Relaxed structures from a DFT study of the aqueous cleavage of the Si-Si bond of Si(SiH3)(OH)2-SiH3 (a cluster model of silicon) by water (helped by HF); 3 further explicit waters

They can include metastable forms and fragments. Learned potentials proposed many of the starting structures.

An intermediate (1 F, 17 H, 6 O and 3 Si atoms, singlet), relaxed in B3LYP-D4 in a continuum of water:
27
pbc="F F F"
O -1.761 -0.568 -1.696
Si -1.485 0.125 -0.259
O -0.82 -0.943 0.839
Si -3.455 1.1 0.542
Si 0.713 -2.104 -3.085
O 2.324 0.281 -0.794
F 3.149 -0.74 1.174
O -0.232 1.236 -0.302
O 0.726 2.144 2.198
O 1.042 -0.34 2.562
H -0.988 -1.071 -2.177
H -1.279 -1.781 1.008
H -3.937 2.136 -0.407
H -3.197 1.736 1.861
H -4.508 0.064 0.703
H 1.023 -3.551 -2.725
H 0.981 -2.202 -4.582
H 2.095 -1.545 -2.713
H 2.196 -0.385 -1.506
H 2.785 -0.289 0.26
H 1.912 -0.551 2.098
H -0.33 1.988 -0.91
H 1.422 0.642 -0.603
H 0.031 2.549 2.741
H 0.335 2.038 1.303
H 0.312 -0.664 1.941
H 0.944 0.696 2.53

The products' complex (1 F, 17 H, 6 O and 3 Si atoms, singlet), relaxed in B3LYP-D4 in a continuum of water:
27
pbc="F F F"
O -1.623 0.134 -1.016
Si -0.137 0.588 -0.464
O 0.218 0.031 1.028
Si 0.135 2.914 -0.478
Si -2.653 2.253 2.727
O 1.317 -2.398 1.005
F 0.044 -2.002 -3
O 0.841 -0.159 -1.588
O -0.348 -3.704 -0.787
O 3.186 -1.086 -0.716
H -2.41 0.491 -0.576
H -1.211 2.162 3.057
H 1.509 3.274 -0.04
H -0.085 3.443 -1.849
H -0.839 3.564 0.438
H -3.044 3.678 2.594
H -3.451 1.621 3.808
H -2.917 1.549 1.448
H 0.575 -0.903 1.106
H 0.737 -2.904 0.386
H 0.359 -1.23 -2.456
H 2.077 -2.116 0.456
H 1.76 -0.429 -1.302
H -0.283 -3.179 -1.609
H -1.271 -3.602 -0.505
H 3.782 -0.452 -0.285
H 3.732 -1.538 -1.38

The reactants' complex (1 F, 17 H, 6 O and 3 Si atoms, singlet), relaxed in B3LYP-D4 in a continuum of water:
27
pbc="F F F"
O -1.286 -0.186 -0.897
Si -1.309 0.261 0.705
O -0.66 -0.935 1.646
Si -0.072 2.256 0.971
Si -3.555 0.423 1.378
O 2.365 -1.613 -0.829
F 2.668 0.381 -2.075
O 0.164 1.212 -2.616
O 2.076 -0.98 1.818
O -0.058 -2.6 -1.425
H -0.757 0.369 -1.542
H 0.323 -0.986 1.731
H 1.368 2.027 0.672
H -0.183 2.739 2.374
H -0.574 3.328 0.07
H -4.259 -0.875 1.184
H -3.655 0.798 2.814
H -4.26 1.459 0.577
H 1.483 -2.014 -1.073
H 2.304 -1.395 0.134
H 2.533 -0.514 -1.506
H 0.101 2.176 -2.541
H 1.108 0.993 -2.439
H 2.44 -0.112 2.057
H 2.464 -1.604 2.454
H -0.169 -2.821 -2.362
H -0.599 -1.788 -1.282

An intermediate (1 F, 17 H, 6 O and 3 Si atoms, singlet), relaxed in B3LYP-D4 in a continuum of water:
27
pbc="F F F"
O 0.852 -0.416 1.4
Si -0.693 0.264 1.525
O -0.77 0.151 -0.467
Si -2.548 -1.182 1.629
Si -0.938 2.602 1.402
O 2.68 0.154 -0.581
F -0.617 0.353 3.26
O 2.322 -2.232 -1.852
O 0.819 1.763 -1.967
O -0.373 -2.215 -1.534
H 1.277 -0.554 2.261
H -0.629 -0.768 -0.864
H -2.893 -1.85 0.345
H -3.747 -0.41 2.065
H -2.317 -2.244 2.647
H -2.217 2.995 2.058
H 0.165 3.262 2.157
H -0.949 3.17 0.027
H 2.065 -0.041 0.164
H 2.176 0.793 -1.125
H -0.207 0.769 -1.005
H 2.528 -1.35 -1.443
H 2.602 -2.156 -2.777
H 0.703 1.652 -2.924
H 0.707 2.713 -1.803
H 0.608 -2.291 -1.671
H -0.606 -2.933 -0.925
